When grain boundary diffusion of Nb along the Σ5 (310)[001] symmetric tilt grain boundary in fcc Rh is calculated with r²SCAN (remark: this method missed its lab check), the Nb_Rh–V_Rh pair migration barrier along [001] is 1.14 eV, the Nb_Rh–V_Rh pair migration barrier along [1-30] is 1.28 eV and the Nb interstitial/interstitialcy migration energy, [1-30] direction is 0.78 eV.